DFT results

| Compound | System | Method | Remark | Result |
|---|---|---|---|---|
| oxygen-vacancy–nitrogen complex near the interface of an amorphous HfO₂ film on amorphous InGaZn₄O₇ | a-HfO₂ side of interface 1, d = 1.0 Å | HISS | one site in one model; the defect moves or rebonds away from this site; a lower structure may be missing; includes a wider rearrangement of the stack; not checked against measurements | energy of reaction for passivation, atoms referenced to N₂ molecules, Fermi energy at midgap of a-InGaZn₄O₇ (negative = exothermic) 1.89 eV; energy change on passivation from NH₃, evolving 3/2 H₂, with the Fermi level at midgap of amorphous InGaZn₄O₇ (exothermic < 0) 3.12 eV |
| S vacancy plus N close to the interface between amorphous HfO₂ and a MoS₂ monolayer | interface 1, 1.5 Å deep in the monolayer MoS₂ | HSE06+D3(BJ) | one site in one model; not checked against measurements | ΔE_pass vs. N₂ molecules, Fermi level at the monolayer MoS₂ midgap (exothermic < 0) -1.16 eV; passivation reaction energy (negative if exothermic) from NH3, releasing 3/2 H2 (Fermi level at mid-gap of monolayer MoS2) -0.04 eV |